Calculated properties

1. PdLaSbO6 (P-31c, trigonal): r2SCAN shifted to the HSE06 gap threshold energy for direct absorption of 1 per micrometer 3.69 eV, computed absorption onset relative to the band gap 0.07 eV, threshold energy for direct absorption of 10 per micrometer 3.89 eV, direct optical absorption coefficient α at λ = 589 nm 0.00 per μm, η_max of an ideal 0.5 μm thick solar cell (direct transitions only) 0.6 %
2. Fe2Se3O12 (R-3, rhombohedral): r2SCAN+U shifted to the HSE06 gap threshold energy for direct absorption of 1 per micrometer 4.01 eV, computed absorption onset relative to the band gap 0.05 eV, threshold energy for direct absorption of 10 per micrometer 4.15 eV, direct optical absorption coefficient α at λ = 589 nm 0.00 per μm, η_max of an ideal 0.5 μm thick solar cell (direct transitions only) 0.0 %